the study of adsorption in the RPA (on RPBE's orbitals and structures) predicts that the (11-20) surface of Li2MgPd2 in #166 has a RPA site energy difference for adsorbed H (atop minus most favorable other site) of 0.41 eV.